DFT results

At the r2SCAN+rVV10 level, rhombohedral AlLaO3 (10-14) [R-3c] shows an ionisation energy of 6.51 eV. At the r2SCAN, against HSE06's band edges level, As on O's site in Sc2O3 [R-3c] shows a defect emission peak energy of 2.46 eV and a classical energy barrier to non-radiative capture at the defect of 1.54 eV. At the HSE06+D3 level, In4GeSe4 [Pa-3] shows a ΔH_f of -0.53 eV atom⁻¹. At the r2SCAN+rVV10 level, a neutral Y vacancy in Y4PtS2 [R-3m] shows a change in total supercell magnetisation on introducing a vacancy of 2.37 Bohr magnetons. At the HSE06 level, MgSiO3 [Pbca] shows a theoretical E_g of 6.77 eV. Experimentally, MgSiO3 (Pbca) has a band gap of 8.8 eV (enstatite, 300 K, normal-incidence specular reflectance). At the r2SCAN+rVV10 level, Al4Sr (1 0 1) [I4/mmm] shows a γ_surf of 1.03 J/m². At the r2SCAN+rVV10 level, AlMnCl6 [P1] shows an energy barrier for interlayer sliding of 1.04 meV/Å² and a barrier height for layer gliding (at the higher-barrier gap where there are two) of 1.04 meV/Å². According to r²SCAN, PdSrSi [P63/mmc] has a calculated density of 5.21 g cm⁻³, an energy above the convex hull of competing phases of 109 meV per atom, a cohesion energy of 4.22 eV atom⁻¹ and a density of states at the Fermi level of 0.97 per eV per atom. According to G₀W₀@r2SCAN (with r2SCAN's spin-orbit coupling added), Ag2KPS4 [I-42m] has a theoretical G0W0+SOC direct band gap of 3.21 eV and a theoretical E_g,dir − E_g (G0W0+SOC) of 0.73 eV. According to r2SCAN+rVV10, the (01-12) surface of In2Te [P-3m1] has a γ_surf of 0.44 J/m². According to r²SCAN, GaAg4Eu [Cmmm] has an atomic volume of 20.6 A^3/atom. At the r2SCAN+D4 level, MoTe6O6F30 [P-1] shows a calculated density of 4.29 g cm⁻³ and an energy above the convex hull of competing phases of 15 meV per atom.